compound	case	theory	shortest non-bonded adsorbate F to surface F distance [angstrom]	maximum adsorption-induced F–N bond length change [angstrom]
NF3 adsorbed on fluorinated α-Al2O3(0001), with 15.3 bridging F per nm²	coverage 0.73 per nm², intact	r2SCAN+rVV10	2.86	0.004